{"compound": "SrMgGaAl2", "space_group": "Imm2, #44", "method": "r2SCAN", "shortest Ga–Al distance [angstrom]": 2.56, "shortest Mg–Ga distance [angstrom]": 2.72, "shortest Sr–Ga distance [angstrom]": 3.38}
{"compound": "LiMgPS4", "space_group": "I-4, #82", "method": "r2SCAN", "shortest P–S distance [angstrom]": 2.05, "shortest Li–S distance [angstrom]": 2.44, "shortest Mg–S distance [angstrom]": 2.46}
{"compound": "TlCeIn2I6", "space_group": "R3", "method": "r2SCAN+U", "shortest Ce–I distance [angstrom]": 3.14, "shortest In–I distance [angstrom]": 3.45, "shortest Tl–I distance [angstrom]": 3.46}
{"compound": "Rb4Hg3F12", "space_group": "R-3m, #166", "method": "r2SCAN", "shortest Hg–F distance [angstrom]": 2.13, "shortest Rb–F distance [angstrom]": 2.79}
{"compound": "Ca2MnBr6", "space_group": "P-31m, #162", "method": "r2SCAN+U+rVV10", "shortest Mn–Br distance [angstrom]": 2.72, "shortest Ca–Br distance [angstrom]": 2.88}
{"compound": "La6InGa2", "space_group": "Immm, #71", "method": "r2SCAN", "closest Ga–Ga contact distance [angstrom]": 2.61, "shortest La–Ga distance [angstrom]": 3.09, "shortest La–In distance [angstrom]": 3.38}
{"compound": "NiNb2O6", "space_group": "P1", "method": "r2SCAN+U", "shortest Nb–O distance [angstrom]": 1.87, "shortest Ni–O distance [angstrom]": 2.02}
{"compound": "Ca2NiPaO6", "space_group": "C2/m, #12", "method": "r2SCAN+U", "shortest Ni–O distance [angstrom]": 1.89, "shortest Pa–O distance [angstrom]": 2.09, "shortest Ca–O distance [angstrom]": 2.34}
{"compound": "Li3Cr2(PO4)2F2", "space_group": "P-1, #2", "method": "r2SCAN+U", "shortest P–O distance [angstrom]": 1.53, "shortest Li–F distance [angstrom]": 1.86, "shortest Cr–F distance [angstrom]": 1.92, "shortest Cr–O distance [angstrom]": 1.98}
{"compound": "Ti3PtC", "space_group": "Cmcm, #63", "method": "r2SCAN", "shortest Ti–C distance [angstrom]": 2.11, "shortest Ti–Pt distance [angstrom]": 2.65}
{"compound": "Cs3Sc2PuS6", "space_group": "C2/m, #12", "method": "r2SCAN+rVV10", "shortest Sc–S distance [angstrom]": 2.64, "shortest Pu–S distance [angstrom]": 2.79, "shortest Cs–S distance [angstrom]": 3.37}
{"compound": "BaAuScTe3", "space_group": "Pnma, #62", "method": "r2SCAN+rVV10", "shortest Au–Te distance [angstrom]": 2.80, "shortest Sc–Te distance [angstrom]": 2.88, "shortest Ba–Te distance [angstrom]": 3.44}